Calculated properties

We ran LDA on a Bi-on-Se substitution (site 2 of 3) in PdTa2Se6 [C2/m] (1 in 18) and found that its near-Fermi-level density of states (DOS, window half-width ≈ 0.4 eV) is 0.302 states/eV per atom.

When Fe substituting for Mg in MgAuF5 [P-1] (1 in 4) is calculated with HSE06 (remark: doubtful: two programs disagree under PBEsol), the calculated width of the largest electronic gap close to EF is 1.937 eV.

When a Ge-on-Bi substitution (site 2 of 5) in Bi5SbS4Te5 [Cm] (20% Ge) is calculated with r2SCAN+rVV10, the calculated width of the largest electronic gap close to EF is 0.251 eV and the calculated occupied-unoccupied gap is 0.000 eV.

We ran MACE-MPA-0 (machine-learned potential) on ZnInLaTe3 [P2_1/m] and found that its bulk modulus is 15 GPa.